We ran HSE06 on the (212) twin boundary in monoclinic HfO2 (remark: not checked against measurements) and found that its work of separation is 1.48 J/m². We ran scalar-relativistic r2SCAN on an isolated pair of neutral Hf and Pt atoms (lowest electronic state found, spin-unrestricted) and found that its expectation value of S² (0.45 Å apart) is 2.01, its expectation value of S² (0.5 Å apart) is 0.00, its expectation value of S² (0.6 Å apart) is 2.07, its expectation value of S² (0.7 Å apart) is 6.00, its expectation value of S² (0.8 Å apart) is 2.26 and its expectation value of S² (0.9 Å apart) is 2.06. We ran rev-vdW-DF2 on the reaction AlClI3* → AlI3* + Cl* on Al/Ir-terminated IrAl(110) (remark: this method missed its lab check; a bond is so stretched that an adsorbate may be little more than its pieces; the path may rise further; the barrier may be far too high, as the path may not begin at the reactant's lowest pose; only an estimate, as no saddle converged) and found that its activation barrier from the adsorbed reactant is 1.41 eV. When HCl on a (2×1)-O overlayer at threefold hollows on Mo(110), θ_O = 1/2 ML (coverage 0.89 per nm², intact) is calculated with r2SCAN+rVV10 (remark: not checked against measurements; at best metastable, as a reacted form is lower in r2SCAN+rVV10), the adsorption energy (negative if bound) is -0.42 eV. When gas-phase elimination of an atomic oxygen anion from (COF)₂⁻ to leave CFCFO (parent molecule: oxalyl fluoride) is calculated with ωB97M-V//ωB97X-D3(BJ) (remark: not checked against measurements; a ground state's spin is unsure), the dissociation energy at 0 K is 7.70 eV. When a Si dangling bond (backed by three Si, a model of the Pb1 centre) with added O near the interface of Si4O5N2 on Si(001) (1.1 Å into the Si from interface 2) is calculated with r2SCAN (remark: one site in one model; the site was built around H, so may be tight; a lower structure may be missing; the passivant also bonds to other atoms; a nearby site is lower; a lower state of another sort isn't counted; includes a wider rearrangement of the stack; not checked against measurements), the binding energy (positive if bound) relative to a free O atom (charge +1 before and after) is 5.01 eV and the binding energy (positive if bound) relative to a free O atom (charge 0 before and after) is 4.95 eV. We ran LAK on r2SCAN geometries on an O atom (neighbours Ga at 1.84 Å (which has 4 O), Ga at 1.87 Å (3 O), Zn at 2.03 Å (4 O); 3.14 Å from the defect) at an O vacancy holding one H (charge 0; as H on metal; the missing O was bonded to 2 Ga and 1 Zn; nearest metals Ga at 1.9 Å, Ga at 1.9 Å, Zn at 2.0 Å, Ga at 3.6 Å and Ga at 3.6 Å) in amorphous gallium-zinc oxide (1:1 Ga:Zn) (remark: a learned potential made the glass; it may ionize in a larger cell; this form is never the stable one in HSE06) and found that its net s spin on the atom (in its PAW sphere) is 0.010 electrons and its net p spin on the atom (in its PAW sphere) is 0.066 electrons. When Li migration by the interstitial mechanism in alpha-quartz SiO2 in P3221 (path: the lowest for long-range travel along one line, charge +1) is calculated with PBEsol (remark: not checked against measurements), the migration barrier is 0.12 eV, the migration volume (positive if pressure raises the barrier) is -0.5 Å³, the slope of the migration barrier with tensile biaxial strain in the (001) plane is -3 meV/%, the slope of the migration barrier with tensile strain under uniaxial stress along [100] (minimum over orientations) is -8 meV/% and the slope of the migration barrier with tensile strain under uniaxial stress along [100] (maximum over orientations) is 12 meV/%. We ran transition-state theory on ωB97M(2)//PBE0-D3(BJ) on the gas-phase reaction Sn(OtBu)2 → Sn(OH)(OtBu) + Me2C=CH2 (remark: not checked against measurements) and found that its log10 of the high-pressure rate constant in s⁻¹ (200 °C) is -13.2, its log10 of the high-pressure rate constant in s⁻¹ (300 °C) is -8.5 and its log10 of the high-pressure rate constant in s⁻¹ (400 °C) is -5.2. We ran rev-vdW-DF2 on chlorine abstraction from adsorbed Al(Me-amd)Cl by the aluminum/scandium-terminated (111) face of Al₃Sc to leave Al(Me-amd) and Cl on the surface (Me-amd: N,N'-dimethylacetamidinate) (remark: this method puts whole depositions too far uphill) and found that its reaction energy (each species adsorbed separately) is 0.23 eV. When Ga migration by the vacancy mechanism in MnP-type NiSi in Pnma (path: the lowest for long-range travel along one line, on Ni's site, paired with a vacancy of Ni) is calculated with r2SCAN (remark: not checked against measurements), the migration barrier is 2.25 eV. When the band of the wag of NH2 bonded to Si (mixed with the Si-N stretch of NH2 bonded to Si; the higher in wavenumber of 2 such; one mode per cell) at the reacting site after the step N-H* + MoO2Cl2 → N-MoO2Cl* + HCl on (2×1)-reconstructed Si(100) surface with each dimer capped by one NH₂ and one H and all NH₂ on the same side of the row (1.2 nm² cell) is calculated with PBEsol (remark: not checked against measurements; the product may have lower forms; rough, from few k-points), the infrared intensity (per cell, summed over both in-plane directions) is 340 km/mol. We ran r2SCAN+rVV10 on the etch step HBr(g) → Br (on 1 Zn) + H (on 1 S) (HBr splitting its H-Br bond, starting over Zn and S) on bare zinc-blende ZnS(110) (1.22 nm² cell) (remark: not checked against measurements) and found that its adsorption energy before reaction (negative if bound) is -0.43 eV and its reaction energy (from the separated reactants to the product) is -0.67 eV. When the gas-phase reaction B(NEtMe)3 → BH(NEtMe)2 + MeN=CHMe is calculated with transition-state theory on CCSD(T)//PBE0-D3(BJ) (remark: not checked against measurements), the log10 of the high-pressure rate constant in s⁻¹ (200 °C) is -18.1, the log10 of the high-pressure rate constant in s⁻¹ (300 °C) is -12.4 and the log10 of the high-pressure rate constant in s⁻¹ (400 °C) is -8.5. We ran r2SCAN on an O atom (bonded to 2 Ga; 3.97 Å from the defect) at interstitial H (charge -1; as H on metal; nearest metals Zn at 1.7 Å, Zn at 1.7 Å, Zn at 2.4 Å, Zn at 3.1 Å and In at 3.1 Å) in In-Ga-Zn oxide (amorphous, 1:3:2 metal atomic ratio) (remark: not checked against measurements; a learned potential made the glass; usually not the lowest form at this charge; without the cell's charged background, about 0.2 eV higher per unit of positive charge; with the core hole its sign may differ) and found that its initial-state O 1s binding-energy shift (relative to its element's mean in the defect-free film) is -0.58 eV and its initial-state O 1s binding-energy shift (relative to the same atom without the defect) is -0.15 eV. When monoclinic (P21/c) HfO₂ with La on 6.25% and Si on 3.12% of cation sites and compensating vacancies on 1.56% of O sites (stress-free, one quasi-random Hf29La2SiO63 cell) is calculated with r2SCAN+rVV10, the effective coordination number of O is 3.2 and the mean bond length of O is 2.099 Å.